Simulation summary

When monoclinic B2Ga2LuY3 in Cm is calculated with SG4, the ΔEf is -0.37 eV per atom. When PdCuGa4 in P4/mmm is calculated with DFT-PBEsol, the ΔEf is -0.29 eV per atom. We ran r2SCAN+D3(BJ)-ATM on rhombohedral C6MgN6O6Sr2 in R-3 and found that its ΔEf is -1.37 eV per atom. When trigonal AlBaGe2In in P3m1 is calculated with DFT (r2SCAN), the ΔEf is -0.43 eV per atom. We ran r2SCAN+rVV10 on Zr2RhGe in P21/m and found that its ΔEf is -0.86 eV per atom. When trigonal N4Nb2TaZr in P3m1 is calculated with hybrid DFT (HSE06), the ΔEf is -1.37 eV per atom. When monoclinic H6Hf2Te3Ti in Cm is calculated with TM, the ΔEf is -0.56 eV per atom. When CuAu-ordered CuAlSe2 in P-4m2 is calculated with DFT (r2SCAN), the ΔEf is -0.74 eV per atom. We ran DFT (r2SCAN) on orthorhombic MoP4Ta2W in Pmm2 and found that its ΔEf is -0.78 eV per atom. When tetragonal Al6CoPd4Ru in I4/mmm is calculated with MACE-MPA-0 (machine-learned potential), the ΔEf is -0.81 eV per atom. We ran DFT-PBEsol on rhombohedral Cd3Mg2Se3Te2 in R3m and found that its ΔEf is -0.70 eV per atom. When orthorhombic CoMo4Nb in Cmm2 is calculated with SevenNet-l3i5 (machine-learned potential), the ΔEf is 0.02 eV per atom.